Crystal & System & Theory & Remark & ¹⁷O NMR quadrupolar coupling parameter C_Q [MHz] \\
\hline
amorphous InGaZnO₄ quenched at 270 K/ps & O atom (bonded to 2 In, 1 Ga and 1 Zn at 1.89 to 2.24 Å), melt-quench model no. 8, without defects & HSE06 on r2SCAN geometries & such values missed their lab check; a learned potential made the glass & -3.26 \\